Simulation summary

Compound  Symmetry  System  Method  Remark  Result
tetragonal Sr-Ga-Bi compound SrGaBi2  P4/mmm, No. 123  -  DFT-LDA  -  average DOS within approximately ±0.2 eV of the Fermi level 0.344 states/eV per atom; Fermi-surface average of vF 8.705 10⁵ m/s
trigonal MgZn5S4Se2  P3m1, No. 156  external pressure of 4 GPa  GW (G₀W₀@HSE06)  -  calculated minimum direct band gap 3.500 eV
orthorhombic FeCo3Ge (iron cobalt germanide)  Cmcm, No. 63  -  r²SCAN+rVV10  -  net magnetic moment μ 1.5 μB per atom
Cs2CuAuCl2Br4  I4/mmm  -  MACE-MPA-0 (machine-learned potential)  -  frequency of the lowest Γ-point optical mode (negative values denote imaginary frequencies) 16.85 cm^-1
Pt7Pd  Fm-3m  -  DFT-LDA  -  average DOS within approximately ±0.2 eV of the Fermi level 1.905 states/eV per atom
tetragonal Y2S2Te  I4/mmm, No. 139  -  AM05  doubtful: it includes the strain energy of another functional's geometry  formation energy per atom -1.6 eV/atom
tetragonal Mn-Fe-Co-Ni compound MnFeCoNi  I-4m2, No. 119  -  MACE-MPA-0 (machine-learned potential)  -  frequency of the lowest Γ-point optical mode (negative values denote imaginary frequencies) 159.0 cm^-1
Cs2S5  C2/m  -  DFT (PBEsol)  -  isotropic shear modulus μ (Hill approximation) 9.68 GPa; Young's modulus E in the Hill approximation 24.93 GPa; Poisson's ratio (Hill) 0.288; longitudinal wave velocity of the polycrystalline aggregate 3.038 km/s; transverse sound velocity vt of the polycrystalline aggregate 1.659 km/s